Calculated properties

LaCuGa3 [I4mm] by DFT (r2SCAN) → percent change of axes for 1 percent of volume (a) 0.36, percent change of axes for 1 percent of volume (c) 0.29
Mg2Cu [Fddd] by DFT (r2SCAN) → percent change of axes for 1 percent of volume (a) 0.34, percent change of axes for 1 percent of volume (b) 0.34, percent change of axes for 1 percent of volume (c) 0.32
LaRhAs [I4_1md] by DFT (r2SCAN) → percent change of axes for 1 percent of volume (a) 0.42, percent change of axes for 1 percent of volume (c) 0.15
Ba2ZnGe2OS6 [P-42_1m] by DFT (r2SCAN) → percent change of axes for 1 percent of volume (a) 0.31, percent change of axes for 1 percent of volume (c) 0.38